{"compound": "ordered Sb2Se0.25S1.25Te1.5", "space_group": "#6", "method": "LC-ωPBE", "theoretical band gap [eV]": 3.83}
{"compound": "RhPt5Ag4", "space_group": "P4/mmm", "method": "MACE-MPA-0 (machine-learned potential)", "bulk elastic modulus [GPa]": 153}
{"compound": "Sc4In3N7", "space_group": "I4/mmm", "system": "I4/mmm order with 57% unlike pairs", "method": "PET-OMat-S+D3(BJ) (machine-learned potential)", "frequency of the lowest Γ-point optical mode (negative values denote imaginary frequencies) [1/cm]": 79.12}
{"compound": "CuSc2AlO5", "space_group": "#156", "method": "DFT (r2SCAN)", "remark": "doubtful: it includes the strain energy of another functional's geometry", "ΔE_f [eV/atom]": -2.79}
{"compound": "Rb3TaTe4", "space_group": "#217", "method": "hybrid DFT (HSE06)", "electron band mass [m_0]": 0.80}
{"compound": "PbCdSn2Te4", "space_group": "#139", "method": "SevenNet-0 (machine-learned potential)", "elastic constant C44 [GPa]": 10.01, "Poisson's ratio (Voigt–Reuss–Hill average)": 0.295, "longitudinal wave speed c_L in a polycrystal [km s⁻¹]": 3.080, "shear sound speed (polycrystalline) [km s⁻¹]": 1.662, "θ_D from elastic constants [K]": 173.0}
{"compound": "Pt2CoPdNi4Si4", "space_group": "#42", "method": "mBEEF", "electronic DOS in a window of about ±0.4 eV centered on the Fermi energy [states/eV per atom]": 0.377}
{"compound": "BaLaFeRuO6", "space_group": "#113", "method": "PBEsol+DMFT", "theoretical band gap [eV]": 0.00}